Computed values

| Crystal | Functional | Result |
|---|---|---|
| AlN/Al0.125Ga0.875N on AlN(0001) | HSE06 with spin–orbit coupling | electron barrier from the first layer into the second -1.28 eV; theoretical first layer's gap 5.64 eV; theoretical second layer's gap 3.58 eV |
| InP/Ga0.125In0.875P heterojunction, strained to InP (001) | HSE06 with spin–orbit coupling | electron barrier from the first layer into the second 0.00783 eV; hole barrier from the first layer into the second -0.0468 eV; theoretical first layer's gap 1.38 eV; theoretical second layer's gap 1.35 eV |
| GaP0.0625As0.9375/Al0.875Ga0.125As0.875P0.125 heterojunction, strained to GaAs (001) | HSE06 with spin–orbit coupling | electron barrier from the first layer into the second 0.0685 eV; hole barrier from the first layer into the second 0.541 eV; theoretical first layer's gap 1.35 eV; theoretical second layer's gap 1.96 eV |
| Ga0.5In0.5P/GaP heterojunction, strained to GaAs0.75P0.25 (001) | HSE06 with spin–orbit coupling | electron barrier from the first layer into the second -0.137 eV; hole barrier from the first layer into the second -0.0788 eV; theoretical first layer's gap 1.97 eV; theoretical second layer's gap 1.76 eV |
| GaSb0.875As0.125/GaSb0.4375As0.5625 heterojunction, strained to GaSb0.4375As0.5625 (001) | HSE06 with spin–orbit coupling | electron barrier from the first layer into the second -0.347 eV; hole barrier from the first layer into the second 0.427 eV; theoretical first layer's gap 0.679 eV; theoretical second layer's gap 0.758 eV |
| In0.125Al0.875As0.8125P0.1875/AlP0.0625As0.9375 heterojunction, strained to GaAs (001) | HSE06 with spin–orbit coupling | electron barrier from the first layer into the second -0.0145 eV; hole barrier from the first layer into the second 0.0756 eV; theoretical first layer's gap 1.93 eV; theoretical second layer's gap 1.99 eV |
| Ge/Ge0.5625Si0.4375 heterojunction, strained to Ge (001) | HSE06 with spin–orbit coupling | electron barrier from the first layer into the second -0.274 eV; hole barrier from the first layer into the second 0.258 eV; theoretical first layer's gap 0.716 eV; theoretical second layer's gap 0.699 eV |
| Al0.3125In0.6875P/Al0.5625In0.4375As heterojunction, strained to Al0.5625In0.4375As (001) | HSE06 with spin–orbit coupling | electron barrier from the first layer into the second -0.0961 eV; hole barrier from the first layer into the second -0.225 eV; theoretical first layer's gap 1.91 eV; theoretical second layer's gap 1.59 eV |